DFT results

r²SCAN run on Pt₂VAl intermetallic [No. 123] finished: unscreened Drude plasma frequency ħω_p = 3.68 eV, smallest principal value of unscreened ħω_p = 2.91 eV, position of the lowest plasmon resonance = 12.66 eV, solar absorptivity of the opaque material = 44 %, luminous transmittance of a 10 nm thick film = 17 %, width of the hyperbolic region = 0.00 eV